DFT results

Q³ α-cristobalite SiO2(101) surface (4.9 SiOH nm⁻²), band of the Si-O stretch of OH bonded to Si (mixed with the motion of the slab's own bonds; 2 modes per cell) at the reacting site before the step O-HfBr3* + NH3 → O-HfBr2(NH2)* + HBr (earlier: HfBr4 binds at O-H and loses Br as HBr), A_cell = 1.6 nm² by DFT (PBEsol) -> mean length of the stretching bonds 1.624 Å
surface-hydroxylated α-Al2O3(0001) with bridge-bonded OH at an areal density of 15.3 nm⁻², band of the O-H stretch of hydrogen-bonded OH bonded to three Al (one mode per cell) at the reacting site after the step O-SiMe3* + AlMe3 → O-AlMe2* + SiMe4 (earlier: SiMe3(NMe2) binds at O-H and loses NMe2 as HNMe2), A_cell = 1.4 nm² by DFT (PBEsol) (remark: the product may have lower forms) -> mean length of the stretching bonds 1.012 Å
Si(110) surface with all other sites capped by H, band of the symmetric Si-Cl stretch of Cl bonded to Si (mixed with the Si-Si stretch of Si bonded to three Cl and Si; the higher in wavenumber of 2 such; one mode per cell) at the reacting site after the step SiCl4(g) → SiCl3* + Cl* (at two bonded surface atoms (bare Si and bare Si)), A_cell = 1.3 nm² by DFT (PBEsol) (remark: the product may have lower forms) -> mean length of the stretching bonds 2.054 Å
β-Si3N4(0001) with 6.0 NH2 and 6.0 NH per nm², band of the symmetric N-H stretch of NH2 bonded to Hf and N (one mode per cell) at the reacting site after the step N-HfCl3* + N2H4 → N-HfCl2(NHNH2)* + HCl (earlier: HfCl4 binds at N-H and loses Cl as HCl), 1.5 nm² cell by rev-vdW-DF2 (remark: the product may have lower forms) -> mean length of the stretching bonds 1.026 Å
a-InGaZnO4 terminated by OH at an areal density of 6.9 nm⁻², band of the Si-H stretch of SiH3 bonded to O (the 3rd highest in wavenumber of 3 such; one mode per cell) at the reacting site before the step O-H* + O-SiH3* → (O)2SiH2* + H2 (earlier: SiH3(NiPr2) binds at O-H and loses NiPr2 as HNiPr2), A_cell = 1.2 nm² by DFT (PBEsol) (remark: one small patch, and a learned potential made the glass) -> mean length of the stretching bonds 1.517 Å
(2×2)-O/Ir(111), 0.25 ML in fcc hollow sites, band of the antisymmetric Ru-C stretch of CH bonded to two C and Ru (mixed with the skeletal bend at Ru bonded to 10 C; skeletal bend at C bonded to three C and Ru; the higher in wavenumber of 2 such; one mode per cell) at the reacting site after the step Ru(EtCp)2 → C14H17Ru* + H* (Ru(EtCp)2 dissociates at a C-H bond of an ethyl's CH3), A_cell = 1.0 nm² by rev-vdW-DF2 (remark: the product may have lower forms) -> mean length of the stretching bonds 2.199 Å
hydroxylated hexagonal La2O3(0001), with 10.0 OH per nm², band of the O-H stretch of weakly hydrogen-bonded OH bonded to Hf and two La (one mode per cell) at the reacting site before the step O-HfCl3* + H2O → O-HfCl2(OH)* + HCl (earlier: HfCl4 binds at O-H and loses Cl as HCl), 1.2 nm² cell by DFT (PBEsol) (remark: one of several forms of this termination) -> mean length of the stretching bonds 0.982 Å
p(2×2)-O on Ru(0001) at a quarter monolayer in hcp hollows, band of the C-C stretch of CH bonded to two C and Pt (mixed with the bend of CH bonded to two C and Pt; C-C stretch of CH3 bonded to C; the highest in wavenumber of 3 such; one mode per cell) at the reacting site after the step Pt(MeCp)Me3 → Pt(MeCp)Me2* + Me*, A_cell = 1.0 nm² by DFT (PBEsol) (remark: the product may have lower forms) -> mean length of the stretching bonds 1.427 Å
amorphous HfO2 with 6.7 OH per nm², band of the Hf-O stretch of O bonded to Hf and Mo (the lower in wavenumber of 2 such; one mode per cell) at the reacting site after the step O-H* + MoO2Cl2 → O-MoO2Cl* + HCl, 1.2 nm² cell by DFT (PBEsol) (remark: one small patch, and a learned potential made the glass; the product may have lower forms) -> mean length of the stretching bonds 2.143 Å
bare Al(111) surface, band of the Al-Cl stretch of Cl bonded to Al and Mo (mixed with the antisymmetric Mo-Cl stretch of Cl bonded to Al and Mo; Al-Mo stretch of Mo bonded to four Al and four Cl; 3 modes per cell) at the reacting site before the step MoCl4* → MoCl3* + Cl* (earlier: MoCl5 dissociates at its bond to Cl), A_cell = 1.1 nm² by r²SCAN+rVV10 -> mean length of the stretching bonds 2.336 Å, Cartesian force constant between the bond's two atoms (along the bond) 4.4 eV/Å², share of the named motion in the band 47 %
bare Rh(111) surface, band of the symmetric Ti-Cl stretch of Cl bonded to Rh and Ti (mixed with the Rh-Cl stretch of Cl bonded to Rh and Ti; one mode per cell) at the reacting site after the step TiCl4 → TiCl3* + Cl*, A_cell = 1.0 nm² by rev-vdW-DF2 (remark: the product may have lower forms) -> mean length of the stretching bonds 2.319 Å
4H-SiC(0001) surface with each topmost Si atom terminated by one OH group, band of the O-H stretch of hydrogen-bonded OH bonded to Si (the 3rd highest in wavenumber of 3 such; one mode per cell) at the reacting site after the step O-H* + HfCl4 → O-HfCl3* + HCl, A_cell = 1.0 nm² by DFT (PBEsol) (remark: an idealized termination; the product may have lower forms) -> mean length of the stretching bonds 0.998 Å
bare W(110) surface, band of the W-O stretch of O bonded to Mo and three W (mixed with the Mo-O stretch of O bonded to Mo and three W; the 2nd highest in wavenumber of 3 such; 2 modes per cell) at the reacting site after the step MoO2Cl* → MoO2* + Cl* (earlier: MoO2Cl2 dissociates at its bond to Cl), A_cell = 1.1 nm² by DFT (PBEsol) (remark: other bonds also changed, which the equation doesn't show; the product may have lower forms) -> mean length of the stretching bonds 2.138 Å
bare Au(111) surface, band of the antisymmetric N-C stretch of CH3 bonded to N (mixed with the rock of CH3 bonded to N; one mode per cell) at the reacting site after the step SiMe3(NMe2) → SiMe3* + NMe2*, A_cell = 1.2 nm² by DFT (PBEsol) (remark: the real surface's full reconstruction is left out; the product may have lower forms) -> mean length of the stretching bonds 1.455 Å
bare (110) surface of rutile SnO2, band of the antisymmetric Sn-O stretch of O bonded to Hf and three Sn (the lower in wavenumber of 2 such; one mode per cell) at the reacting site after the step HfCl4 → HfCl3* + Cl*, A_cell = 1.3 nm² by r²SCAN+rVV10 (remark: the product may have lower forms) -> mean length of the stretching bonds 2.126 Å, Cartesian force constant between the bond's two atoms (along the bond) 4.9 eV/Å²